r²SCAN gives MgRh2Y2 (space group #71) (pressure: 1.5 GPa) a length of lattice vector a of 4.195 Å, a b lattice parameter of 5.929 Å, a c of 8.243 Å, a ρ of 6.608 g/cm3, a nearest-neighbor distance averaged over all atoms of 2.755 Å and a smallest first-neighbour distance of rhodium of 2.639 Å.

r²SCAN gives Si4CGe3 (space group P3m1) a length of lattice vector a of 3.710 Å, a c of 12.39 Å, a ρ of 3.848 g/cm3 and a nearest-neighbor distance averaged over all atoms of 2.218 Å.